B1 scandium arsenide, neutral F interstitial (F_i), 32-atom supercell, As-rich conditions
functional: DFT (LDA)
remark: doubtful: it includes the strain energy of another functional's geometry
E_form: -2.05 eV

VIr3 (I4/mmm), neutral V-on-Ir antisite (site 1 of 2), 32-atom cell, Ir-rich
functional: DFT-r2SCAN
E_form: 1.44 eV

TaMoS2Se2 (P-6m2), neutral Se-on-Ta antisite, 24-atom cell, from the pure elements
functional: LAK
remark: doubtful: it includes the strain energy of another functional's geometry
E_form: 5.57 eV

HfTiSi4 (F222, orthorhombic), neutral Ti-on-Hf antisite (Ti_Hf), 36-atom supercell, elemental reference states
functional: DFT-PBEsol
E_form: -0.23 eV

InGa6AlN8 (P-42m, tetragonal), neutral Ga vacancy defect (Vac_Ga) (site 1 of 3), 32-atom supercell, elemental reference states
functional: DFT-PBE
E_form: 6.79 eV

Mg2SnSiN4 (I-4, tetragonal), neutral Si vacancy defect (Vac_Si), 40-atom supercell, elemental reference states
functional: MACE-MPA-0 (machine-learned potential)
E_form: 11.26 eV

hexagonal titanium diboride, neutral B vacancy defect (Vac_B), 24-atom supercell, B-rich conditions
functional: DFT (LDA)
remark: doubtful: it includes the strain energy of another functional's geometry
E_form: 3.97 eV

HfTi2GeO8 (Cmm2, orthorhombic), neutral Ti vacancy defect (Vac_Ti) (site 2 of 2), 24-atom supercell, elemental reference states
functional: DFT-PBEsol
remark: doubtful
E_form: 15.07 eV

A15 Ti3Hg (Pm-3n), neutral Ti vacancy, 32-atom cell, Ti-rich
functional: PET-OMAD-S (machine-learned potential)
E_form: 2.09 eV

Mg3Zn2O5 (R-3m, rhombohedral), neutral Mg vacancy defect (Vac_Mg) (site 2 of 2), 40-atom supercell, elemental reference states
functional: DFT-PBE
remark: doubtful: it includes the strain energy of another functional's geometry
E_form: 7.51 eV

TiSiN2O (Cc, monoclinic), neutral N vacancy defect (Vac_N) (next to 2 Si and 1 Ti), 30-atom supercell, elemental reference states
functional: DFT-PBE
E_form: 4.15 eV

InGaAl2N4 (Pm), neutral Al vacancy (site 2 of 2), 32-atom cell, from the pure elements
functional: DFT (LDA)
remark: doubtful: it includes the strain energy of another functional's geometry
E_form: 9.33 eV